## Ta in Im-3m, Ar on Ta's site at the 1/2⟨111⟩ screw dislocation, Burgers vector 1/2⟨111⟩, line along ⟨111⟩, one defect per 8.5 Å of line
GGA-PBEsol results
distance from Ar to its nearest atom (at the core): 2.62 Å
Löwdin charge of Ar (at the core): 0.47 e
distance of its best site from the core's centre: 1.1 Å
excess Voronoi volume of its best site in the clean core: 2.5 %